Simulation summary

SrSnGe (P3m1) by DFT (r2SCAN) → mean atomic volume 29.3 A^3/atom
NaNb3Te4O16 (P21/m) by DFT (r2SCAN) → mass density 5.19 g/cc
C3H8O6P2Zn (P21/c) by r2SCAN+rVV10 → theoretical minimum direct band gap 5.81 eV
Rb2AgBiF6 (P21/c) by DFT (r2SCAN) → average QTAIM atomic volume of Rb 26.5 Å³, average QTAIM atomic volume of Ag 20.0 Å³, average QTAIM atomic volume of Bi 17.3 Å³, average QTAIM atomic volume of F 17.1 Å³
C13H10Cl2N2PdS (P-1) by r2SCAN+rVV10 shifted to the HSE06 gap → n(0) 2.11, high-frequency dielectric constant 4.46, optical constant n at 589 nm 2.44, long-wavelength refractive-index anisotropy 0.838, optical anisotropy Δn (589 nm) 1.378, photon energy hν at the 1 per micron onset of direct absorption 2.33 eV
IrVTe4 (Pmn21) by r2SCAN+rVV10 → iridium 5d occupation number per atom 8.1, iridium 5d band centre (filled states only, Fermi level at zero) -3.17 eV, vanadium 3d occupation number per atom 3.9, vanadium 3d band centre (filled states only, Fermi level at zero) -1.62 eV, tellurium 5s occupation number per atom 1.9, tellurium 5s band centre (filled states only, Fermi level at zero) -11.43 eV
Mg5Ag4Ga (P4/mmm) by DFT (r2SCAN) → imaginary part of the interband dielectric function at 3 eV 5.8, imaginary part of the interband dielectric function at 5 eV 2.3
Cs2RbHg2Br7 (I4/mmm) by r2SCAN+rVV10 shifted to the HSE06 gap → RI at 589 nm (polarization ⊥ c) 2.21, refractive index along the c axis at 589 nm 2.32
Ba4CePd3O12 (C2/m) by r2SCAN shifted to the HSE06 gap → n (E ∥ b, λ = 589 nm) 2.40, n (λ = 589 nm, E at 5° to a) 2.41, refractive index at 589 nm approximately along c* 2.58
Mg2ScO2(BO3) (Pbam) by DFT (r2SCAN) → elastic constant C11 308 GPa, elastic constant C12 97.5 GPa, elastic constant C13 75.2 GPa, elastic constant C22 355 GPa, elastic constant C23 67.9 GPa, elastic constant C33 284 GPa
CoRh2 (P-3m1) by DFT (r2SCAN) → Co–Co nearest-neighbor distance 2.47 Å, minimum Co–Rh interatomic distance 2.58 Å, Rh–Rh nearest-neighbor distance 2.65 Å
GaAlF6 (R-3) by DFT (r2SCAN) → mean Bader effective charge Q_B of Ga 2.26 e, mean Bader effective charge Q_B of Al 2.65 e, mean Bader effective charge Q_B of F -0.82 e